Simulation summary

Task: estimate the GGA-PBE result for Pb3HfSn2O9 [Cmmm].
Answer: conduction-band effective mass 0.36 m_e

Task: estimate the revPBE+D3(BJ) result for paraelectric CsH2PO4 (+1.5% biaxial strain parallel to (001), zero out-of-plane strain).
Answer: conduction-band effective mass 0.48 m_e

Q: What does r²SCAN give for HgBr [I4/mmm] (+1.6% uniaxial strain along [100])?
A: The conduction-band effective mass is 0.35 m_e.

Q: What does DFT-LDA give for ordered In0.5Al0.5N [Cm] (uniaxially strained by +3% along [100], zero transverse strain)?
A: The conduction-band effective mass is 0.17 m_e.